[LAK on r2SCAN geometries] amorphous InGaZnO4 with a low mass density of 4.75 g cm⁻³, O atom (bonded to 2 In and 1 Ga; 3.24 Å from the defect) at an O vacancy (charge 0; the missing O was bonded to 1 In, 1 Ga and 1 Zn; nearest metals In at 1.7 Å, Ga at 1.7 Å, Zn at 2.4 Å, Ga at 3.0 Å and Zn at 3.7 Å) (remark: such values missed their lab check; a learned potential made the glass): NQCC C_Q for ¹⁷O = 4.83 MHz